Simulation summary

N vacancy with added 2 H near the interface of pseudomorphic Al0.25Ga0.75N on GaN(0001), 1.6 Å inside GaN from interface 1, Al₀.₂₅Ga₀.₇₅N/GaN on the (0001) Ga face by DFT-HSE06 (remark: one site in one model) => spin-only total magnetic moment of the supercell, charge state +1 0.00 μ_B
InAlP₂ (P-4m2) containing 1.4×10²¹ Zn atoms/cm³ in place of 12.5% of the Al atoms, ordered alloy, periodic dopants in charge state q = 0, undoped lattice parameters from r2SCAN, w/o SOC by TASK on r2SCAN geometries (remark: not checked against measurements) => EV − EF 0.261 eV, depth of EF below the CB edge 2.825 eV
AlN(10-10), with one NH2 on each top Al and one H on each top N, Al atom (bonded to 2 C and Cl, and to N of the surface) of intact adsorbed AlMe2Cl, coverage 1.08 per nm² by r2SCAN ΔSCF on r2SCAN+rVV10 geometries (remark: its lab check passed, but had no case like this; its calibration, in a metal, may not carry over) => Al 2p3/2 core-level binding energy (CLBE, from the surface's pre-adsorption vacuum level, aligned to one measured peak) 77.35 eV
a-In-Ga-O (cation ratio In:Ga = 2:1), In atom (bonded to 5 O at 2.06 to 2.42 Å), defect-free quenched configuration #5 by DFT-r2SCAN (remark: such values missed their lab check, which had only other elements; a learned potential made the glass) => C_Q (e²qQ/h) of ¹¹⁵In 260 MHz, electric field gradient asymmetry parameter 0.46
MoH2Cp2* → MoH2(Cp)* + (Cp)* on Mo(110) precovered with 11.4 O per nm², periodic surface cell of 1.75 square nanometres by rev-vdW-DF2 (remark: this method missed its lab check on clean surfaces' barriers; the layer has a lower arrangement that the search missed; the barrier may be far too high, as the path may not begin at the reactant's lowest pose; the saddle has no imaginary mode on a rigid slab; the layer rearranges into a higher form than its reference, and a lower one may exist) => transition-state energy referenced to the vapor-phase reactant -1.53 eV
adsorbed Al(C₂H₅)₃Cl → adsorbed Al(C₂H₅)₃ + adsorbed Cl on θ-CuAl₂(101) with Al/Cu termination by optB88-vdW//rev-vdW-DF2 (remark: the same calculation in rev-vdW-DF2 missed its lab check; only an estimate, as no saddle converged) => activation barrier relative to the adsorbed reactant 0.26 eV
γ-InSe:Cd (R3m) with 2% of In replaced by Cd (3.4 × 10^20 cm^-3), bulk layered, fixed cell of the undoped crystal (r2SCAN+rVV10), periodic neutral dopants, upper-half site (along z) with 3 Se and 1 In nearest neighbors, 3m site, SOC excluded by LAK on r2SCAN+rVV10 geometries (remark: the same calculation in HSE06 missed its lab check; another form is close in energy, and other methods may prefer it) => Burstein–Moss shift ΔEBM (undoped host, rigid bands, same hole concentration) 0.460 eV, rigid-band m*_opt of the dopant-free host at matched hole concentration 0.504 m₀, unscreened plasma energy of the undoped host in the rigid-band approximation at the same hole concentration 0.964 eV
rutile GeO2 (P42/mnm) with Si on 4.17% of the Ge sites (1.5×10²¹ cm⁻³), periodic array of neutral dopants, at the undoped r2SCAN lattice, no spin-orbit coupling by DFT-r2SCAN (remark: not checked against measurements) => number of free charge carriers in the host bands per impurity atom 0.00
a-In-Zn-O (cation ratio In:Zn = 2:1), O atom (bonded to 3 In and 1 Zn; 2.99 Å from the defect) at an O vacancy (charge 0; the missing O was bonded to 3 In and 1 Zn; nearest metals In at 2.0 Å, In at 2.1 Å, In at 2.5 Å, Zn at 2.8 Å and In at 3.0 Å) by HSE06 on r2SCAN geometries (remark: such values missed their lab check; a learned potential made the glass; it may ionize in a larger cell) => ¹⁷O quadrupolar coupling constant C_Q 1.47 MHz
an O vacancy near the interface of HfO2 on Si(001), 2.7 Å into the amorphous HfO2 from interface 1, the upper (001) face of Si against HfO2, total charge 0, reaction: the O vacancy + H2 → 2 H on its cations by r2SCAN+rVV10 (remark: one path at one site in one model; the start was held apart, and is no minimum; the H2 is bound to the site; not checked against measurements) => energy change from the isolated neutral site and gaseous H₂ to the initial state 0.47 eV
rhombohedral Al₅Mo (R-3c), Mo monovacancy adjacent to the O interstitial by DFT-r2SCAN => relaxation volume V_rel calculated with a supercell of 192 lattice sites 8.8 Å³, d_min(defect–Al) 1.81 angstrom, O defect to vacant-site-center distance 2.38 angstrom
polar orthorhombic (Pca21) HfO₂ with Mg on 3.12% of the cation sites and Nb on 6.25% of the cation sites, zero stress, single Hf₂₉Nb₂MgO₆₄ SQS, single domain, axis 1 ∥ long axis, axis 3 ∥ P (fluorite reference) by DFT-PBEsol (remark: not checked against measurements) => elastic constant C11 375 GPa, elastic constant C22 389 GPa, elastic constant C33 381 GPa, elastic constant C23 126 GPa, elastic constant C13 111 GPa, elastic constant C12 145 GPa